First-principles data

| Crystal | System | Theory | Remark | C_Q (e²qQ/h) of ¹¹⁵In [MHz] |
|---|---|---|---|---|
| amorphous InGaZnO4 (cooled at 3 K/ps) | In atom (bonded to 6 O; 2.90 Å from the defect) at interstitial H (charge -1; as H on metal; nearest metals Ga at 1.7 Å, Zn at 1.8 Å, Ga at 2.5 Å, In at 2.9 Å and In at 3.2 Å) | HSE06 on r2SCAN geometries | such values missed their lab check, which had only other elements; a learned potential made the glass; usually not the lowest form at this charge | -332 |